First-principles data

Within SevenNet-0+D3(BJ) (machine-learned potential), AgH₄C₂N₃Se₂ (No. 14) is found to have a cell volume per atom of 13.3 Å³ per atom.